First-principles data

## Pt3Ga5Ge (P3m1)
DFT (r2SCAN) results
density: 10.59 g/cm3
energy relative to the most stable decomposition products: 4 meV/atom
atomisation energy per atom: 4.48 eV/atom
DOS(EF): 0.37 per eV per atom

## La8Mo8O35 (P-1)
r2SCAN+U results
density: 5.76 g/cm3
energy relative to the most stable decomposition products: 65 meV/atom

## Ca3ScAlSiS8 (P2_1/c)
DFT (r2SCAN) results
density: 2.49 g/cm3
energy relative to the most stable decomposition products: 102 meV/atom
atomisation energy per atom: 4.78 eV/atom

## TiSi2N4 (R-3m)
DFT (r2SCAN) results
density: 3.63 g/cm3
energy relative to the most stable decomposition products: 127 meV/atom
atomisation energy per atom: 6.04 eV/atom

## KBaPdTaO6 (P6_3mc)
r2SCAN+rVV10 results
density: 7.05 g/cm3
energy relative to the most stable decomposition products: -6 meV/atom
atomisation energy per atom: 5.66 eV/atom

## KNbTe2 (Cm)
r2SCAN+rVV10 results
density: 5.54 g/cm3
energy relative to the most stable decomposition products: 53 meV/atom
atomisation energy per atom: 3.95 eV/atom

## Co2IrPd6Pt (P4/nmm)
DFT (r2SCAN) results
density: 13.39 g/cm3
energy relative to the most stable decomposition products: 29 meV/atom
atomisation energy per atom: 4.70 eV/atom
DOS(EF): 1.11 per eV per atom

## CsTaAs2 (I-42d)
r2SCAN+rVV10 results
density: 5.22 g/cm3
atomisation energy per atom: 4.16 eV/atom

## TlTaO4 (P2/c)
DFT (r2SCAN) results
density: 9.68 g/cm3
energy relative to the most stable decomposition products: -27 meV/atom
atomisation energy per atom: 5.72 eV/atom

## cubic strontium zirconium oxide (Pm-3m)
r2SCAN+rVV10 results
density: 5.32 g/cm3
energy relative to the most stable decomposition products: 54 meV/atom
atomisation energy per atom: 6.87 eV/atom
measured: density 5.48 g/cm³ (cubic perovskite, pycnometry)

## Cs2LaTh5O11N (P-3m1)
hybrid DFT (HSE06) results
density: 8.37 g/cm3

## GaAl2N3 (Cc)
DFT (r2SCAN) results
density: 4.28 g/cm3
energy relative to the most stable decomposition products: 3 meV/atom
atomisation energy per atom: 5.37 eV/atom